Formula & Symmetry & Method & Result \\
\hline
tetragonal Cd$_4$OF$_6$ & P4$_2$/nmc & HSE06 hybrid DFT & calculated direct band gap 3.72 eV; calculated fundamental gap including spin–orbit effects 3.69 eV \\
Y6PtSe2S3 & C2/m & r2SCAN meta-GGA & S 3p-band center vs. E$_F$ (occupied states) -5.35 eV \\